Relaxed structures from a DFT study of these cases:
- solid Cu(hfac)2(C4H4N2) (C4H4N2 has SMILES c1cncnc1); molecules joined by long bonds
- gaseous Cu(hfac)2(C4H4N2) (C4H4N2 has SMILES c1cncnc1)

They can include metastable forms, forms that only their symmetry keeps from distorting, and reference structures, such as a clean host or a free molecule. Many lattices were held, and may come from another functional.

The crystal (CuC14H6N2O4F12, net moment 8 μB), relaxed in rev-vdW-DF2 with the lattice free:
{"group": "I4_1cd", "cell": {"a": 18.337, "c": 22.038}, "sites": [["C", "16b", 0.0278, 0.3663, 0.1978], ["C", "16b", 0.0306, 0.1754, 0.5839], ["C", "16b", 0.0317, 0.1324, 0.8096], ["C", "16b", 0.0349, 0.3413, 0.9466], ["C", "16b", 0.0397, 0.3527, 0.4142], ["C", "16b", 0.0424, 0.1708, 0.0491], ["C", "16b", 0.0541, 0.398, 0.9872], ["C", "16b", 0.0554, 0.1087, 0.0138], ["C", "16b", 0.1004, 0.3799, 0.2312], ["C", "16b", 0.101, 0.1167, 0.7724], ["C", "16b", 0.1557, 0.1717, 0.3951], ["C", "16b", 0.1709, 0.206, 0.3401], ["C", "16b", 0.1846, 0.2968, 0.6931], ["C", "16b", 0.2273, 0.2412, 0.8813], ["Cu", "16b", 0.1667, 0.2482, 0.0021], ["F", "16b", 0.0035, 0.1918, 0.2867], ["F", "16b", 0.0117, 0.4287, 0.6894], ["F", "16b", 0.015, 0.3199, 0.7306], ["F", "16b", 0.0176, 0.0766, 0.31], ["F", "16b", 0.0204, 0.188, 0.6438], ["F", "16b", 0.0388, 0.3363, 0.1425], ["F", "16b", 0.0437, 0.3158, 0.3612], ["F", "16b", 0.0479, 0.1472, 0.8687], ["F", "16b", 0.0537, 0.4246, 0.4019], ["F", "16b", 0.0715, 0.2315, 0.5612], ["F", "16b", 0.0719, 0.1136, 0.5786], ["F", "16b", 0.0958, 0.3285, 0.4503], ["H", "16b", 0.0149, 0.0656, 0.0128], ["H", "16b", 0.0177, 0.4444, 0.9904], ["H", "16b", 0.1083, 0.1364, 0.4005], ["H", "16b", 0.1359, 0.1992, 0.3004], ["H", "16b", 0.16, 0.3041, 0.7378], ["H", "16b", 0.1794, 0.2067, 0.8758], ["N", "16b", 0.2285, 0.2387, 0.686], ["N", "16b", 0.2295, 0.2492, 0.3332], ["O", "16b", 0.0685, 0.2841, 0.9342], ["O", "16b", 0.0827, 0.2263, 0.0562], ["O", "16b", 0.1453, 0.3275, 0.226], ["O", "16b", 0.1485, 0.1673, 0.7785]]}

A free molecule (14 C, 1 Cu, 12 F, 6 H, 2 N and 4 O atoms, net moment 1 μB), relaxed in rev-vdW-DF2:
39
pbc="F F F"
H 0.497 5.023 3.474
H 2.561 3.554 3.32
H 0.347 -3.285 1.996
H -1.543 -0.392 -3.962
H -1.367 2.724 0.568
H 2.469 1.604 1.696
O -1.199 -0.674 0.618
F -1.904 -3.881 1.941
F -2.775 -2.953 0.151
F -3.105 -2.053 2.13
F 3.385 -1.41 2.875
F 2.591 -3.436 2.574
F 3.69 -2.439 0.957
F 1.528 -2.365 -3.809
F -0.582 -2.499 -4.404
F 0.081 -3.389 -2.508
F -3.129 2.496 -2.168
F -1.564 3.175 -3.554
F -2.905 1.531 -4.127
N -0.545 3.949 2.039
O 1.733 -0.445 0.912
O 0.735 -0.869 -1.567
O -0.679 1.566 -1.395
C 0.544 4.173 2.787
C 1.679 3.369 2.707
C 0.312 -2.299 1.544
C -0.982 -0.13 -3.07
C -0.497 2.92 1.197
C 1.642 2.307 1.813
C -0.944 -1.786 1.14
C 1.506 -1.598 1.42
C -0.007 -1.011 -2.584
C -1.218 1.097 -2.45
N 0.554 2.087 1.051
C -2.188 -2.686 1.351
C 2.798 -2.239 1.962
C 0.252 -2.33 -3.342
C -2.221 2.077 -3.087
Cu 0.446 0.518 -0.198

A free molecule (14 C, 1 Cu, 12 F, 6 H, 2 N and 4 O atoms, net moment 1 μB), relaxed in rev-vdW-DF2:
39
pbc="F F F"
H 2.898 -3.117 4.406
H 1.758 -4.255 2.446
H 2.413 2.501 -1.75
H -3.805 -0.494 -1.756
H 1.348 0.536 3.198
H 0.349 -2.791 0.924
O 0.782 -0.343 -1.155
F 2.49 -0.863 -3.279
F 2.584 1.284 -3.731
F 0.682 0.206 -3.929
F 2.884 3.346 1.794
F 2.893 4.185 -0.236
F 1.106 4.383 1.022
F -3.52 3.069 -0.965
F -4.044 1.689 -2.591
F -2.075 2.661 -2.573
F -4.122 -2.81 -1.414
F -2.29 -3.751 -0.648
F -3.835 -3.054 0.751
N 2.176 -1.236 3.916
O 0.898 1.593 1.085
O -1.461 1.32 -0.218
O -1.532 -1.405 0.518
C 2.286 -2.554 3.696
C 1.66 -3.184 2.623
C 1.837 1.818 -1.134
C -2.974 -0.333 -1.076
C 1.435 -0.542 3.056
C 0.893 -2.39 1.781
C 1.431 0.585 -1.697
C 1.562 2.198 0.176
C -2.425 0.951 -0.953
C -2.497 -1.398 -0.314
N 0.78 -1.066 2
C 1.811 0.311 -3.173
C 2.12 3.544 0.682
C -3.029 2.102 -1.784
C -3.199 -2.765 -0.419
Cu -0.268 0.067 0.722
